DFT results

- In2Ga2PAs3 (11-20) surface [R3m], 8.2 Å film: DFT-LDA computed smallest direct gap 1.132 eV
- Sc5InN6 [P2/m], neutral N vacancy (site 3 of 4), 24-atom cell, from the pure elements: r2SCAN meta-GGA defect formation energy 4.41 eV